Simulation summary

- wet-chemical oxidation of the germanium–silicon bond in Ge(GeH$_{3}$)(SiH$_{3}$)(OH)–SiH$_{3}$ (SiGe cluster model) by aqueous peracetic acid, stepwise oxidative pathway, 1 M etchant, 3 added explicit waters: PBE0-D3(BJ)/SMD//B3LYP-D4 (remark: this method missed its lab check) Gibbs energy of the reactant complex relative to the separated reactants (25 °C) 10.5 kJ/mol, Gibbs energy of the first transition state relative to the separated reactants (Si-O forms, 25 °C) 77.7 kJ/mol, Gibbs energy of the first intermediate relative to the separated reactants (with the bond whole, 25 °C) 66.2 kJ/mol, Gibbs energy of the second intermediate relative to the separated reactants (with the bond whole, 25 °C) 54.2 kJ/mol, Gibbs energy of the third transition state relative to the separated reactants (Ge-O forms, Ge-Si breaks and O-O breaks, 25 °C) 59.6 kJ/mol, Gibbs energy of the product complex relative to the separated reactants (25 °C) -413.8 kJ/mol
- the aqueous cleavage of the Si-O bond of Si(CH3)(OH)2-OSiH3 (a cluster model of a low-k organosilicate) by H2F3⁻, 3 further explicit waters, etchant at 1 mol/L, associative path: r²SCAN-D4/SMD//B3LYP-D4 (remark: this method missed its lab check) Gibbs energy of the reactant complex relative to the separated reactants (25 °C) -1.0 kJ/mol, Gibbs energy of the first transition state relative to the separated reactants (Si-F forms and H transfer, 25 °C) 50.6 kJ/mol, Gibbs energy of the first intermediate relative to the separated reactants (adduct, 25 °C) 26.2 kJ/mol, Gibbs energy of the second transition state relative to the separated reactants (H transfer, 25 °C) 40.3 kJ/mol, Gibbs energy of the second intermediate relative to the separated reactants (adduct, 25 °C) 40.5 kJ/mol, Gibbs energy of the third transition state relative to the separated reactants (Si-O breaks and 2 H transfers, 25 °C) 40.9 kJ/mol
- Al–O bond cleavage in Al(OH)$_{2}$(H$_{2}$O)-OAl(OH)$_{2}$(H$_{2}$O) (a cluster model of Al$_{2}$O$_{3}$) by H$_{3}$PO$_{4}$ in aqueous solution, 3 additional explicit waters, etchant concentration 1 mol/L, via initial coordination of the entering group to the metal: ωB97M-V/C-PCM//B3LYP-D4 (remark: this method missed its lab check; includes the metal's uptake of water; the metal may hold too few waters; forms with a further bridge, which can be much lower, were left out) Gibbs energy of the reactant complex relative to the separated reactants (25 °C) -11.4 kJ/mol, Gibbs energy of the first transition state relative to the separated reactants (Al-O forms, 25 °C) 6.4 kJ/mol, Gibbs energy of the intermediate relative to the separated reactants (with the bond whole and a new group other than water on the metal, 25 °C) -73.9 kJ/mol, Gibbs energy of the second transition state relative to the separated reactants (Al-O breaks, 25 °C) -7.4 kJ/mol, Gibbs energy of the product complex relative to the separated reactants (25 °C) -38.5 kJ/mol
- aqueous cleavage of the Si-F bond of Si(OSiH3)3-F (a cluster model of fluorinated SiO2) by acid hydrolysis with H3O⁺, 3 additional explicit water molecules, 1 M etchant, associative mechanism: LC-ωPBE-D3(BJ)/SMD//B3LYP-D4 (remark: this method missed its lab check; probably too high, as the hydronium must stay beside the bond) Gibbs energy of the reactant complex relative to the separated reactants (25 °C) 47.9 kJ/mol, Gibbs energy of the first transition state relative to the separated reactants (Si-O forms, 25 °C) 83.4 kJ/mol, Gibbs energy of the intermediate relative to the separated reactants (adduct, 25 °C) 77.0 kJ/mol, Gibbs energy of the second transition state relative to the separated reactants (Si-F breaks and 2 H transfers, 25 °C) 107.2 kJ/mol, Gibbs energy of the product complex relative to the separated reactants (25 °C) 64.6 kJ/mol
- acid attack by aqueous H$_{3}$O⁺ on the silicon nitride model cluster Si(OH)$_{3}$-NH$_{2}$ with hydrolysis of its Si–N bond, 2 additional explicit water molecules, 1 M etchant, associative mechanism: PBE0-D3(BJ)/SMD//B3LYP-D4 (remark: this method missed its lab check) Gibbs energy of the reactant complex relative to the separated reactants (25 °C) -25.2 kJ/mol, Gibbs energy of the first transition state relative to the separated reactants (Si-O forms, 25 °C) -12.2 kJ/mol, Gibbs energy of the intermediate relative to the separated reactants (adduct, 25 °C) -24.6 kJ/mol, Gibbs energy of the second transition state relative to the separated reactants (Si-N breaks and 4 H transfers, 25 °C) 5.0 kJ/mol, Gibbs energy of the product complex relative to the separated reactants (25 °C) -85.9 kJ/mol
- the aqueous oxidation of the Si-H bond of SiH(SiH3)2-H (a cluster model of silicon) by H2O2 with H3O⁺, 3 further explicit waters, etchant at 1 mol/L, its parts already together, one-step oxidation: r²SCAN-D4/SMD//B3LYP-D4 (remark: this method missed its lab check) Gibbs energy of the reactant complex relative to the separated reactants (25 °C) 22.7 kJ/mol, Gibbs energy of the transition state relative to the separated reactants (Si-O forms, H-O forms, Si-H breaks, O-O breaks and 2 H transfers, 25 °C) 86.8 kJ/mol, Gibbs energy of the product complex relative to the separated reactants (25 °C) -391.2 kJ/mol
- HF-induced splitting of In(OH)$_{2}$(H$_{2}$O)-NHIn(OH)$_{2}$(H$_{2}$O) (InN model cluster) at its In–N bond with H$_{3}$O⁺ as co-reactant under aqueous conditions, extra explicit H2O: 3, etchant: 1 mol/L, preassociated, pathway: metal binds incoming ligand first: ωB97M-V/SMD//B3LYP-D4 (remark: this method missed its lab check; includes the metal's uptake of water; the metal may hold too few waters; forms with a further bridge, which can be much lower, were left out) Gibbs energy of the reactant complex relative to the separated reactants (25 °C) -116.4 kJ/mol, Gibbs energy of the first transition state relative to the separated reactants (In-F forms, 25 °C) -93.0 kJ/mol, Gibbs energy of the intermediate relative to the separated reactants (with the bond whole and a new group other than water on the metal, 25 °C) -128.9 kJ/mol, Gibbs energy of the second transition state relative to the separated reactants (In-N breaks and H transfer, 25 °C) -59.2 kJ/mol, Gibbs energy of the product complex relative to the separated reactants (25 °C) -114.8 kJ/mol
- Si–C bond cleavage in the low-k organosilicate cluster model Si(OH)$_{3}$–CH$_{3}$ by OH⁻ with N(CH$_{3}$)$_{4}$⁺ in aqueous solution, extra explicit H2O: 3, etchant: 1 mol/L, preassociated, mechanism: associative: PBE0-D3(BJ)/SMD//B3LYP-D4 (remark: this method missed its lab check) Gibbs energy of the reactant complex relative to the separated reactants (25 °C) -10.3 kJ/mol, Gibbs energy of the first transition state relative to the separated reactants (Si-O forms, 25 °C) 52.7 kJ/mol, Gibbs energy of the intermediate relative to the separated reactants (adduct, 25 °C) 33.0 kJ/mol, Gibbs energy of the second transition state relative to the separated reactants (Si-C breaks and H transfer, 25 °C) 120.8 kJ/mol, Gibbs energy of the product complex relative to the separated reactants (25 °C) -94.2 kJ/mol
- aqueous cleavage of the Si-C bond of Si(OH)3-CH2SiH3 (a cluster model of SiC or SiCO) by water (helped by NH3), 3 additional explicit water molecules, 1 M etchant, associative mechanism: PBE0-D3(BJ)/SMD//B3LYP-D4 (remark: this method missed its lab check) Gibbs energy of the reactant complex relative to the separated reactants (25 °C) 8.5 kJ/mol, Gibbs energy of the first transition state relative to the separated reactants (Si-O forms and H transfer, 25 °C) 63.5 kJ/mol, Gibbs energy of the intermediate relative to the separated reactants (adduct, 25 °C) 59.8 kJ/mol, Gibbs energy of the second transition state relative to the separated reactants (Si-C breaks and H transfer, 25 °C) 131.9 kJ/mol, Gibbs energy of the product complex relative to the separated reactants (25 °C) -65.8 kJ/mol
- SiGe oxide etching by HF$_{2}$⁻(aq) (cluster Ge(OH)$_{2}$F-OSiH$_{3}$, Ge-O bond broken), 3 additional explicit water molecules, 1 M etchant, associative mechanism: r²SCAN-D4/SMD//B3LYP-D4 (remark: this method missed its lab check) Gibbs energy of the reactant complex relative to the separated reactants (25 °C) -0.4 kJ/mol, Gibbs energy of the first transition state relative to the separated reactants (Ge-F forms, 25 °C) 6.1 kJ/mol, Gibbs energy of the first intermediate relative to the separated reactants (adduct, 25 °C) -28.5 kJ/mol, Gibbs energy of the second transition state relative to the separated reactants (Ge-F forms and H transfer, 25 °C) -1.1 kJ/mol, Gibbs energy of the second intermediate relative to the separated reactants (adduct, 25 °C) -18.4 kJ/mol, Gibbs energy of the third intermediate relative to the separated reactants (adduct, 25 °C) -22.9 kJ/mol
- Si–C bond cleavage in Si(OH)$_{3}$-CH$_{2}$SiH$_{3}$ (SiC or SiCO cluster model) via acid hydrolysis with H$_{3}$O⁺ in water, explicit solvation by 3 extra waters, 1 molar etchant, dissociative channel: r²SCAN-D4/SMD//B3LYP-D4 (remark: this method missed its lab check; probably too high, as the hydronium must stay beside the bond) Gibbs energy of the reactant complex relative to the separated reactants (25 °C) 21.2 kJ/mol, Gibbs energy of the first transition state relative to the separated reactants (H transfer, 25 °C) 146.1 kJ/mol, Gibbs energy of the first intermediate relative to the separated reactants (with the bond whole, 25 °C) 129.1 kJ/mol, Gibbs energy of the second transition state relative to the separated reactants (Si-C breaks and H transfer, 25 °C) 133.7 kJ/mol, Gibbs energy of the second intermediate relative to the separated reactants (with the bond broken and nothing in its place, 25 °C) 116.7 kJ/mol, Gibbs energy of the third intermediate relative to the separated reactants (with the bond broken and nothing in its place, 25 °C) 101.5 kJ/mol
- Si–Si bond scission by HF$_{2}$⁻ in water for the silicon model cluster SiHF$_{2}$–SiH$_{3}$, 3 additional explicit water molecules, 1 M etchant, associative mechanism: r²SCAN-D4/SMD//B3LYP-D4 (remark: this method missed its lab check) Gibbs energy of the reactant complex relative to the separated reactants (25 °C) 14.3 kJ/mol, Gibbs energy of the first transition state relative to the separated reactants (Si-F forms, 25 °C) 16.3 kJ/mol, Gibbs energy of the first intermediate relative to the separated reactants (adduct, 25 °C) -9.1 kJ/mol, Gibbs energy of the second transition state relative to the separated reactants (Si-F forms and H transfer, 25 °C) 20.4 kJ/mol, Gibbs energy of the second intermediate relative to the separated reactants (adduct, 25 °C) 18.0 kJ/mol, Gibbs energy of the third transition state relative to the separated reactants (Si-Si breaks, 25 °C) 47.0 kJ/mol
- the aqueous cleavage of the Si-O bond of Si(OH)F2-OSiH3 (a cluster model of SiO2) by NH2OH (by its O), 3 further explicit waters, etchant at 1 mol/L, associative path: DLPNO-CCSD(T)/CBS//B3LYP-D4 plus ωB97M-V/SMD solvation (remark: this method missed its lab check) Gibbs energy of the reactant complex relative to the separated reactants (25 °C) 14.4 kJ/mol, Gibbs energy of the first transition state relative to the separated reactants (Si-O forms, 25 °C) 29.3 kJ/mol, Gibbs energy of the first intermediate relative to the separated reactants (adduct, 25 °C) 3.7 kJ/mol, Gibbs energy of the second transition state relative to the separated reactants (Si-O forms, 25 °C) 45.8 kJ/mol, Gibbs energy of the second intermediate relative to the separated reactants (adduct, 25 °C) 41.4 kJ/mol, Gibbs energy of the third transition state relative to the separated reactants (3 H transfers, 25 °C) 77.9 kJ/mol
- the aqueous cleavage of the Si-Si bond of Si(SiH3)2(OH)-SiH3 (a cluster model of silicon) by acid hydrolysis with H3O⁺, 3 further explicit waters, etchant at 1 mol/L, direct path with no adduct: ωB97M-V/C-PCM//B3LYP-D4 (remark: this method missed its lab check; probably too high, as the hydronium must stay beside the bond) Gibbs energy of the reactant complex relative to the separated reactants (25 °C) 31.0 kJ/mol, Gibbs energy of the transition state relative to the separated reactants (Si-O forms, Si-Si breaks and 3 H transfers, 25 °C) 185.2 kJ/mol, Gibbs energy of the product complex relative to the separated reactants (25 °C) -42.8 kJ/mol
- the aqueous cleavage of the Si-C bond of Si(OSiH3)3-CH3 (a cluster model of a low-k organosilicate) by two HF, 3 further explicit waters, etchant at 1 mol/L, its parts already together, associative path: ωB97M-V/C-PCM//B3LYP-D4 (remark: this method missed its lab check) Gibbs energy of the reactant complex relative to the separated reactants (25 °C) 39.1 kJ/mol, Gibbs energy of the first transition state relative to the separated reactants (Si-F forms and H transfer, 25 °C) 93.4 kJ/mol, Gibbs energy of the intermediate relative to the separated reactants (adduct, 25 °C) 84.0 kJ/mol, Gibbs energy of the second transition state relative to the separated reactants (Si-C breaks and 2 H transfers, 25 °C) 190.5 kJ/mol, Gibbs energy of the product complex relative to the separated reactants (25 °C) -64.3 kJ/mol
- OH⁻ attack on a WO$_{2}$(OH)-OWO$_{2}$OH cluster representing WO$_{3}$ with W–O bond rupture in aqueous medium, with 6 extra water molecules treated explicitly, 1 mol L⁻¹ etchant, via hydrolysis: ωB97M-V/C-PCM//B3LYP-D4 (remark: this method missed its lab check; includes the metal's uptake of water; the metal may hold too few waters; forms with a further bridge, which can be much lower, were left out) Gibbs energy of the reactant complex relative to the separated reactants (25 °C) -123.7 kJ/mol, Gibbs energy of the transition state relative to the separated reactants (W-O breaks, 25 °C) -109.3 kJ/mol, Gibbs energy of the product complex relative to the separated reactants (25 °C) -110.4 kJ/mol
- aqueous cleavage of the Si-N bond of Si(OH)2-NH in the ring Si(OH)2NH(SiH2NH) (a cluster model of silicon nitride) by F⁻, 3 additional explicit water molecules, 1 M etchant, associative mechanism: PBE0-D3(BJ)/SMD//B3LYP-D4 (remark: this method missed its lab check) Gibbs energy of the reactant complex relative to the separated reactants (25 °C) 17.3 kJ/mol, Gibbs energy of the first transition state relative to the separated reactants (Si-F forms, 25 °C) 37.8 kJ/mol, Gibbs energy of the intermediate relative to the separated reactants (adduct, 25 °C) 14.8 kJ/mol, Gibbs energy of the second transition state relative to the separated reactants (Si-N breaks and 2 H transfers, 25 °C) 12.7 kJ/mol, Gibbs energy of the product complex relative to the separated reactants (25 °C) -67.0 kJ/mol
- the aqueous oxidation of the Si-H bond of Si-H at a corner of a ten-atom cage cut from silicon and capped with H, as on a (111) face (a cluster model of silicon) by HO2⁻, 3 further explicit waters, etchant at 1 mol/L, multistep oxidation: PBE0-D3(BJ)/SMD//B3LYP-D4 (remark: this method missed its lab check) Gibbs energy of the reactant complex relative to the separated reactants (25 °C) 17.5 kJ/mol, Gibbs energy of the first transition state relative to the separated reactants (Si-O forms, 25 °C) 39.2 kJ/mol, Gibbs energy of the intermediate relative to the separated reactants (adduct, 25 °C) 21.8 kJ/mol, Gibbs energy of the second transition state relative to the separated reactants (H-O forms, Si-H breaks and O-O breaks, 25 °C) 72.6 kJ/mol, Gibbs energy of the product complex relative to the separated reactants (25 °C) -408.3 kJ/mol
- HF-induced splitting of Y(OH)$_{2}$(H$_{2}$O)-OY(OH)$_{2}$(H$_{2}$O) (Y$_{2}$O$_{3}$ model cluster) at its Y–O bond with H$_{3}$O⁺ as co-reactant under aqueous conditions, extra explicit H2O: 3, etchant: 1 mol/L, preassociated, pathway: metal binds incoming ligand first: r²SCAN-D4/SMD//B3LYP-D4 (remark: this method missed its lab check; includes the metal's uptake of water; the metal may hold too few waters; forms with a further bridge, which can be much lower, were left out) Gibbs energy of the reactant complex relative to the separated reactants (25 °C) -173.7 kJ/mol, Gibbs energy of the first transition state relative to the separated reactants (Y-F forms, 25 °C) -154.1 kJ/mol, Gibbs energy of the first intermediate relative to the separated reactants (with the bond whole and a new group other than water on the metal, 25 °C) -183.0 kJ/mol, Gibbs energy of the second transition state relative to the separated reactants (2 H transfers, 25 °C) -165.6 kJ/mol, Gibbs energy of the second intermediate relative to the separated reactants (with the bond whole and a new group other than water on the metal, 25 °C) -160.2 kJ/mol, Gibbs energy of the product complex relative to the separated reactants (25 °C) -154.5 kJ/mol
- the aqueous cleavage of the Si-H bond of Si-H on the dimer of a nine-atom cage cut from Si(100) and capped with H (a cluster model of silicon) by HF2⁻, 3 further explicit waters, etchant at 1 mol/L, associative path: ωB97M-V/C-PCM//B3LYP-D4 (remark: this method missed its lab check) Gibbs energy of the reactant complex relative to the separated reactants (25 °C) 38.0 kJ/mol, Gibbs energy of the first transition state relative to the separated reactants (Si-F forms, 25 °C) 87.1 kJ/mol, Gibbs energy of the intermediate relative to the separated reactants (adduct, 25 °C) 61.1 kJ/mol, Gibbs energy of the second transition state relative to the separated reactants (Si-H breaks and H transfer, 25 °C) 117.4 kJ/mol, Gibbs energy of the product complex relative to the separated reactants (25 °C) -21.1 kJ/mol
- H$_{3}$O⁺-assisted cleavage of the Si–N bond of Si(NHSiH$_{3}$)(OH)$_{2}$-NHSiH$_{3}$ (a Si3N4 model cluster) by HF in water, extra explicit H2O: 3, etchant: 1 mol/L, preassociated, mechanism: associative: ωB97M-V/C-PCM//B3LYP-D4 (remark: this method missed its lab check) Gibbs energy of the reactant complex relative to the separated reactants (25 °C) -0.2 kJ/mol, Gibbs energy of the first transition state relative to the separated reactants (Si-F forms, 25 °C) 21.4 kJ/mol, Gibbs energy of the first intermediate relative to the separated reactants (adduct, 25 °C) -16.8 kJ/mol, Gibbs energy of the second transition state relative to the separated reactants (H transfer, 25 °C) -5.5 kJ/mol, Gibbs energy of the second intermediate relative to the separated reactants (adduct, 25 °C) -57.9 kJ/mol, Gibbs energy of the product complex relative to the separated reactants (25 °C) -80.2 kJ/mol
- the aqueous oxidation of the Si-Si bond of SiH(SiH3)2-SiH3 (a cluster model of silicon) by HO2⁻, 3 further explicit waters, etchant at 1 mol/L, multistep oxidation: PBE0-D3(BJ)/SMD//B3LYP-D4 (remark: this method missed its lab check) Gibbs energy of the reactant complex relative to the separated reactants (25 °C) 28.9 kJ/mol, Gibbs energy of the first transition state relative to the separated reactants (Si-O forms, 25 °C) 34.5 kJ/mol, Gibbs energy of the intermediate relative to the separated reactants (with the bond whole, 25 °C) 17.5 kJ/mol, Gibbs energy of the second transition state relative to the separated reactants (Si-O forms, Si-Si breaks, O-O breaks and H transfer, 25 °C) 37.0 kJ/mol, Gibbs energy of the product complex relative to the separated reactants (25 °C) -459.0 kJ/mol
- the aqueous cleavage of the Si-N bond of Si(OH)3-NHCH3 (a cluster model of SiCN) by HF, 3 further explicit waters, etchant at 1 mol/L, associative path: DLPNO-CCSD(T)/CBS//B3LYP-D4 plus ωB97M-V/SMD solvation (remark: this method missed its lab check) Gibbs energy of the reactant complex relative to the separated reactants (25 °C) -3.2 kJ/mol, Gibbs energy of the first transition state relative to the separated reactants (Si-F forms, 25 °C) 4.9 kJ/mol, Gibbs energy of the intermediate relative to the separated reactants (adduct, 25 °C) -56.9 kJ/mol, Gibbs energy of the second transition state relative to the separated reactants (Si-N breaks, 25 °C) -35.9 kJ/mol, Gibbs energy of the product complex relative to the separated reactants (25 °C) -65.4 kJ/mol
- splitting of the Si–Si linkage in Si(OH)$_{3}$-SiH$_{3}$ (a molecular model of silicon) by the combined action of two HF in water, extra explicit H2O: 3, etchant: 1 mol/L, preassociated, mechanism: associative: DLPNO-CCSD(T)/CBS//B3LYP-D4 plus ωB97M-V/SMD solvation (remark: this method missed its lab check) Gibbs energy of the reactant complex relative to the separated reactants (25 °C) 31.5 kJ/mol, Gibbs energy of the first transition state relative to the separated reactants (Si-F forms, 25 °C) 69.0 kJ/mol, Gibbs energy of the intermediate relative to the separated reactants (adduct, 25 °C) 42.1 kJ/mol, Gibbs energy of the second transition state relative to the separated reactants (Si-Si breaks and H transfer, 25 °C) 88.3 kJ/mol, Gibbs energy of the product complex relative to the separated reactants (25 °C) -110.3 kJ/mol